## the gas-phase reaction GaH2(CF3) → GaH(CF3) + H
PBE0-D3(BJ) results
interatomic distance from gallium to the hydrogen atom of the leaving ligand in the reactant: 1.544 angstrom
summed Wiberg-Mayer bond order to the departing ligand: 0.94
k_rel (relaxed force constant) of the bond undergoing dissociation: 238 N/m
q_Bader(LG), reactant (LG = leaving group): -0.36 e
De to unrelaxed fragments: 340 kJ mol⁻¹

## gas-phase reaction GaH2(OtBu) → GaH(OtBu) + H
PBE0-D3(BJ) results
interatomic distance from gallium to the hydrogen atom of the leaving ligand in the reactant: 1.549 angstrom
summed Wiberg-Mayer bond order to the departing ligand: 0.91
k_rel (relaxed force constant) of the bond undergoing dissociation: 230 N/m
q_Bader(LG), reactant (LG = leaving group): -0.38 e
De to unrelaxed fragments: 332 kJ mol⁻¹